DFT results

Formula & Symmetry & Case & Method & Remark & Result \\
\hline
amorphous 2:1:1 indium-gallium-zinc oxide & - & O atom (bonded to 2 Ga and 1 Zn; to 1 In, 1 Ga and 1 Zn without the defect; 1.57 Å from the defect) at an O vacancy (charge +2; the missing O was bonded to 1 In, 2 Ga and 1 Zn; nearest metals Ga at 2.1 Å, Ga at 2.2 Å, In at 2.7 Å, Ga at 3.0 Å and Zn at 3.1 Å) & LAK on r²SCAN geometries & such values missed their lab check; a learned potential made the glass; includes a lasting rearrangement of the glass & C_Q (e²qQ/h) of ¹⁷O -5.25 MHz \\
a single Mo adatom on one layer of pseudomorphic Pd on Mo(110) & - & - & RPBE & not checked against measurements; functionals disagree on its spin; the added element's arrangement is assumed & E$_a$ for hopping along the fast-diffusion direction 0.325 eV; activation energy for adatom exchange with a surface atom 0.614 eV \\
fluorinated (0001)-oriented alpha-phase Al$_2$O$_3$, fluorine areal density 10.2×10¹⁴ cm⁻² & - & reaction Al* + 3 F* + CO(g) → Al vacancy + AlF3(CO)(g) at a top Al atom (originally bonded to 3 F and 3 O), 1.37 nm² supercell with the surface rebuilt & HSE06-D3(BJ)//r²SCAN+rVV10 & not checked against measurements; the starting site has a lower form; the surface has many rebuilt forms, and lower ones may exist & overall energy of reaction per atom etched 3.85 eV \\
CF$_2$O(ads) → CFO(ads) + F(ads) on the W(110) surface & - & - & optB88-vdW//rev-vdW-DF2 & not checked against measurements & reaction energy E$_{rxn}$, non-interacting separate adsorbates -1.92 eV \\
surface decomposition of SiH$_2$I$_2$* to SiH$_2$I* + I* on the Si termination of NbSi$_2$(10$\bar{1}$2) & - & - & harmonic transition-state theory on optB88-vdW//rev-vdW-DF2 & the same calculation in rev-vdW-DF2 missed its lab check on barriers; an adsorbate has partly split; it probably has a faster way to split & log10(k$_1$/s⁻¹), forward step, T = 200 °C 12.2; log10(k$_1$/s⁻¹), forward step, T = 300 °C 12.3; log10(k$_1$/s⁻¹), forward step, T = 400 °C 12.3 \\
clean Cu$_2$O(111) surface & - & ordered monolayer of the thiol C8H18S (R-SH → RS* + H*, R = octyl, H* on a surface anion), grafting density 3.23 molecules/nm², 1 per simulation cell & rev-vdW-DF2 & this kind of calculation missed its lab check; a non-stoichiometric surface may be more stable; includes a rearrangement of the surface & height of the monolayer's topmost atom above that of the uncoated surface, excluding hydrogen atoms 7.9 angstrom \\
the aqueous reaction SiF3(CH3) + NH2OH → CH4 + SiF3(ONH2) & - & undissociated molecules at 1 mol/L in pure water, no explicit solvent & ωB97M-V/SMD//B3LYP-D4 & checked against only a few measurements & ΔG$_{rxn}$ at 25 °C -63.3 kJ/mol; electronic reaction energy ΔE -65.1 kJ/mol \\
AlN & P63mc & wurtzite structure, under a constant hydrostatic pressure of 4 GPa, in tension along [0001], other stresses relaxed, stress and strain counted from the hydrostatic state & r2SCAN & - & smallest Christoffel matrix eigenvalue ρv² over all directions at 15% tensile strain 60.6 GPa \\
an adlayer of atomic N on Ni/Si-terminated NiSi(010) (axes b < a < c) & - & 1.16 nm² cell & rev-vdW-DF2 & not checked against measurements & E$_f$ per adsorbate at 0.9 nm⁻² (average, referenced to N$_2$(g)) -1.04 eV; E$_f$ per adsorbate at 3.5 nm⁻² (average, referenced to N$_2$(g)) -1.05 eV; E$_f$ per adsorbate at 5.2 nm⁻² (average, referenced to N$_2$(g)) -1.02 eV; E$_f$ per adsorbate at 6.9 nm⁻² (average, referenced to N$_2$(g)) -1.02 eV \\
surface decomposition of SiBr$_3$I* to SiBr$_3$* + I* on the Si termination of tetragonal-phase WSi$_2$(112) & - & - & rev-vdW-DF2 & not checked against measurements; an adsorbate has partly split & reaction energy E$_{rxn}$, non-interacting separate adsorbates -1.22 eV \\
reaction HC$_3$N(g) + e⁻ → CHCC⁻(g) + N(g) & - & parent molecule: cyanoacetylene & r²SCAN-D4//ωB97X-D3(BJ) & not checked against measurements; a ground state's spin is unsure & reaction threshold energy from thermochemistry at 0 K 6.06 eV \\
gaseous MoCl2Br3⁺ & - & singlet, cation of: tribromodichloromolybdenum & ωB97X-D3(BJ) & a ground state's spin is unsure & zero point energy (ZPE) 0.165 eV; lowest harmonic vibrational frequency 12 cm⁻¹; harmonic wavenumber of the highest-frequency mode 458 cm⁻¹ \\